{"formula": "L12-ordered NiPd3", "xc": "r2SCAN", "Ni local moment [μB]": 1.05, "Pd local moment [μB]": 0.37}
{"formula": "C28H34CuN4O6", "sg": "P-1, #2", "xc": "r²SCAN+rVV10", "Cu local moment [μB]": 0.66}
{"formula": "LiCa2PuO6", "sg": "P2_1/c, #14", "xc": "r²SCAN+U", "Pu local moment [μB]": 1.22}
{"formula": "Hf3CrPt12", "sg": "P4/mmm", "xc": "r2SCAN", "Cr local moment [μB]": 3.39}
{"formula": "NpTi2O6", "sg": "C2/m, #12", "xc": "r²SCAN+U", "Np local moment [μB]": 2.62}
{"formula": "K4Ac3PuO8", "sg": "R-3m, #166", "xc": "r²SCAN+U", "Pu local moment [μB]": 4.47}
{"formula": "CoPd2Pt2", "sg": "I4/mmm, #139", "xc": "r2SCAN", "Co local moment [μB]": 2.29, "Pd local moment [μB]": 0.23, "Pt local moment [μB]": 0.37}
{"formula": "AmTl9Po6", "sg": "I4/m", "xc": "r²SCAN+rVV10", "Am local moment [μB]": 6.42}
{"formula": "BaAc2Mn2O7", "sg": "I4/mmm, #139", "xc": "r²SCAN+U", "Mn local moment [μB]": 3.52}
{"formula": "Pu3O4Te", "sg": "P4/mmm, #123", "xc": "r2SCAN", "O local moment [μB]": -0.05, "Te local moment [μB]": -0.10}
{"formula": "Cu3NpCl8", "sg": "P-1, #2", "xc": "r²SCAN+rVV10", "Np local moment [μB]": 2.94}
{"formula": "Ag2TaF8", "sg": "C2/m", "xc": "r²SCAN+rVV10", "Ag local moment [μB]": 0.31}
{"formula": "NaTlPuCl6", "sg": "P-31c, #163", "xc": "r²SCAN+U", "Pu local moment [μB]": 3.87}
{"formula": "Mn3Fe2RhAs3", "sg": "Amm2, #38", "xc": "r2SCAN", "Fe local moment [μB]": 1.93}
{"formula": "Rh2FeAl", "sg": "Fm-3m, #225", "xc": "r2SCAN", "Rh local moment [μB]": 0.60, "Fe local moment [μB]": 3.44}
{"formula": "TiCu2Au3", "sg": "P4/mmm, #123", "xc": "r2SCAN", "Ti local moment [μB]": 0.73}
{"formula": "KPbSnBr6", "sg": "P-31c, #163", "xc": "r²SCAN+rVV10", "Sn local moment [μB]": 0.25, "Br local moment [μB]": 0.09}
{"formula": "YCo9Zn2", "sg": "P4/mbm", "xc": "r2SCAN", "Y local moment [μB]": -0.26, "Zn local moment [μB]": -0.05}
{"formula": "YSc2Mg5", "sg": "I4/mmm, #139", "xc": "r2SCAN", "Y local moment [μB]": -0.06, "Sc local moment [μB]": 0.22}
{"formula": "ordered Hf0.5Ti0.5In0.5Al0.5", "sg": "P4mm, #99", "xc": "r2SCAN", "Ti local moment [μB]": 0.28}
{"formula": "KLi4Zn3F12", "sg": "Im-3, #204", "xc": "r2SCAN", "Zn local moment [μB]": 0.11, "F local moment [μB]": 0.06}
{"formula": "MnFe3Al4", "sg": "P4/mmm, #123", "xc": "r2SCAN", "Mn local moment [μB]": 2.98}
{"formula": "K2FeNp3O12", "sg": "C2/m, #12", "xc": "r2SCAN", "Fe local moment [μB]": 3.84}
{"formula": "Y12Ni6Sb", "sg": "Im-3, #204", "xc": "r2SCAN", "Ni local moment [μB]": 0.05}